Calculated properties

Compound & Symmetry & Method & Result \\
\hline
CaYC4 & Cmmm & hybrid DFT (HSE06) & formation energy per atom -0.17 eV/atom \\
TaNbTiSi$_{6}$ & #3 & DFT (PBEsol) & incompressibility 180 GPa \\